crystal	space group	case	functional	calculated lowest direct bandgap [eV]
In7Te10	R32	(0001) biaxial strain, ε_∥ = +1.5%, ε_⊥ = 0	r2SCANh	1.856